Simulation summary

According to r2SCAN, BaGe₄O₉ (barium tetragermanate) (P321, #150) (remark: without LO-TO splitting) has a top zone-centre optical mode of 901 cm^-1.
At the r2SCAN+U level, ZrWO4 (I41/amd) (remark: without LO-TO splitting) shows a top zone-centre optical mode of 688 cm^-1.